* Cu$_{5}$Au$_{6}$Ga (Immm): DFT (r2SCAN) Bader partial charge averaged over Cu sites 0.36 e, Bader partial charge averaged over Au sites -0.43 e, Bader partial charge averaged over Ga sites 0.74 e
* Sc$_{3}$AsSe$_{2}$ (C2/m): DFT (r2SCAN) Bader partial charge averaged over Sc sites 1.62 e, Bader partial charge averaged over As sites -1.90 e, Bader partial charge averaged over Se sites -1.48 e
* Zr$_{2}$Ti$_{2}$GeSi (P4mm): DFT (r2SCAN) Bader partial charge averaged over Zr sites 1.31 e, Bader partial charge averaged over Ti sites 0.79 e, Bader partial charge averaged over Ge sites -2.05 e, Bader partial charge averaged over Si sites -2.16 e
* La$_{4}$AlSn$_{8}$ (Pmm2): DFT (r2SCAN) Bader partial charge averaged over La sites 1.39 e, Bader partial charge averaged over Al sites 0.93 e, Bader partial charge averaged over Sn sites -0.81 e
* titanium dioxide (TiO$_{2}$) (Pbcn): DFT (r2SCAN) Bader partial charge averaged over Ti sites 2.38 e, Bader partial charge averaged over O sites -1.19 e
* Mg$_{4}$SiS$_{6}$ (Cc): DFT (r2SCAN) Bader partial charge averaged over Mg sites 1.69 e, Bader partial charge averaged over Si sites 2.74 e, Bader partial charge averaged over S sites -1.58 e
* Y$_{6}$SnSb$_{2}$ (P-62m): r2SCAN+rVV10 Bader partial charge averaged over Y sites 1.21 e, Bader partial charge averaged over Sn sites -2.74 e, Bader partial charge averaged over Sb sites -2.26 e
* C$_{16}$H$_{10}$CoN$_{12}$ (C2/m): r2SCAN+rVV10 Bader partial charge averaged over Co sites 1.46 e, Bader partial charge averaged over C sites 0.53 e, Bader partial charge averaged over N sites -0.97 e, Bader partial charge averaged over H sites 0.17 e
* RbK2H3 (P-3m1): DFT (r2SCAN) Bader partial charge averaged over Rb sites 0.77 e, Bader partial charge averaged over K sites 0.79 e, Bader partial charge averaged over H sites -0.78 e
* Sc6GeAs2Te3 (C2/m): DFT (r2SCAN) Bader partial charge averaged over Sc sites 1.61 e, Bader partial charge averaged over Ge sites -1.98 e, Bader partial charge averaged over As sites -1.85 e, Bader partial charge averaged over Te sites -1.33 e
* Cs$_{3}$InS$_{3}$ (C2/m): r2SCAN+rVV10 Bader partial charge averaged over Cs sites 0.79 e, Bader partial charge averaged over In sites 1.25 e, Bader partial charge averaged over S sites -1.21 e
* Rb$_{3}$PaSn$_{2}$Te$_{6}$ (C2/m): r2SCAN+rVV10 Bader partial charge averaged over Rb sites 0.77 e, Bader partial charge averaged over Pa sites 1.91 e, Bader partial charge averaged over Sn sites 0.77 e, Bader partial charge averaged over Te sites -0.96 e